We ran TASK on V_O with 2 N substituting for 2 adjacent O, near the amorphous ZrO₂/amorphous Al₂O₃ interface (0.1 Å into the amorphous Al2O3 from interface 1) (remark: one site in one model; involves a charge at which two N have bonded as N2 or its anion; a nearby site is lower; a lower state of another sort isn't counted; includes a wider rearrangement of the stack; an unsure charge correction; the same calculation in HSE06 missed its lab check) and found that its (+6/+4) charge transition level above the VBM of amorphous ZrO₂ is 1.57 eV.